First-principles data

Task: estimate the r²SCAN+U and HSE06 result for As2HfMnO8 in I-4m2, #119 (remark: signs depend on the cell's orientation).
Answer: e15 component of the piezoelectric stress tensor 0.38 C/m² and e31 component of the piezoelectric stress tensor 0.18 C/m²

Q: What does r2SCAN give for Nb3O24P6Y in R3, #146 (remark: signs depend on the cell's orientation)?
A: The e11 component of the piezoelectric stress tensor is -0.07 C/m², the e14 component of the piezoelectric stress tensor is 0.05 C/m², the e15 component of the piezoelectric stress tensor is 0.03 C/m², the e22 component of the piezoelectric stress tensor is 0.04 C/m², the e31 component of the piezoelectric stress tensor is 0.16 C/m² and the e33 component of the piezoelectric stress tensor is 0.05 C/m².